TaNb2C3 in P6_3/mmc
functional: anisotropic Eliashberg theory in PBEsol
superconducting transition temperature from anisotropic Eliashberg theory: 9.8 K

Y2AsI2 in P-3m1
functional: anisotropic Eliashberg theory in PBEsol
superconducting transition temperature from anisotropic Eliashberg theory: 0.0 K

SrPtSi3 in I4mm
functional: anisotropic Eliashberg theory in PBEsol
superconducting transition temperature from anisotropic Eliashberg theory: 0.8 K

Pd2Bi2Sb in R3m
functional: anisotropic Eliashberg theory in PBEsol
superconducting transition temperature from anisotropic Eliashberg theory: 2.0 K

BaPt2 in Fd-3m
functional: anisotropic Eliashberg theory in PBEsol
superconducting transition temperature from anisotropic Eliashberg theory: 0.2 K

PdPtAuH in I4mm
functional: anisotropic Eliashberg theory in PBEsol
superconducting transition temperature from anisotropic Eliashberg theory: 0.0 K

LiScIrGe in F-43m
functional: anisotropic Eliashberg theory in PBEsol
superconducting transition temperature from anisotropic Eliashberg theory: 2.4 K

Ra2AuPb in Fm-3m
functional: anisotropic Eliashberg theory in PBEsol
superconducting transition temperature from anisotropic Eliashberg theory: 0.7 K

insizwaite (platinum dibismuthide)
functional: anisotropic Eliashberg theory in PBEsol
superconducting transition temperature from anisotropic Eliashberg theory: 0.0 K
experiment: superconducting temperature 0.15 K (β)

Li2AgAl in F-43m
functional: anisotropic Eliashberg theory in PBEsol
superconducting transition temperature from anisotropic Eliashberg theory: 0.0 K

C15 LaRh2 in Fd-3m
functional: anisotropic Eliashberg theory in PBEsol
superconducting transition temperature from anisotropic Eliashberg theory: 0.0 K

Tc3Al in P6_3/mmc
functional: anisotropic Eliashberg theory in PBEsol
superconducting transition temperature from anisotropic Eliashberg theory: 15.5 K

Ba4MgCd3 in Im-3m
functional: anisotropic Eliashberg theory in PBEsol
superconducting transition temperature from anisotropic Eliashberg theory: 0.2 K

AcTc4Ge2 in Cmmm
functional: anisotropic Eliashberg theory in PBEsol
superconducting transition temperature from anisotropic Eliashberg theory: 1.1 K

Ca2IrAl in R3m
functional: anisotropic Eliashberg theory in PBEsol
superconducting transition temperature from anisotropic Eliashberg theory: 0.5 K

CsCl-type Mg0.5Hg0.5
functional: anisotropic Eliashberg theory in PBEsol
superconducting transition temperature from anisotropic Eliashberg theory: 0.7 K
experiment: superconducting temperature 1.39 K (CsCl type)

AcPbBi2 in P4/mmm
functional: anisotropic Eliashberg theory in PBEsol
superconducting transition temperature from anisotropic Eliashberg theory: 3.1 K

Zr4N3H in Pm-3m
functional: anisotropic Eliashberg theory in PBEsol
superconducting transition temperature from anisotropic Eliashberg theory: 8.2 K

Ca4Al4Si4H3 in P3m1
functional: anisotropic Eliashberg theory in PBEsol
superconducting transition temperature from anisotropic Eliashberg theory: 0.9 K

K2LiPb6 in P-3m1
functional: anisotropic Eliashberg theory in PBEsol
superconducting transition temperature from anisotropic Eliashberg theory: 0.7 K

SrLa3Te2 in I4mm
functional: anisotropic Eliashberg theory in PBEsol
superconducting transition temperature from anisotropic Eliashberg theory: 1.4 K

RaSr4 in I4/m
functional: anisotropic Eliashberg theory in PBEsol
superconducting transition temperature from anisotropic Eliashberg theory: 0.0 K

B2 ScZn in Pm-3m
functional: anisotropic Eliashberg theory in PBEsol
superconducting transition temperature from anisotropic Eliashberg theory: 0.1 K

BaAg in Pm-3m
functional: anisotropic Eliashberg theory in PBEsol
superconducting transition temperature from anisotropic Eliashberg theory: 0.9 K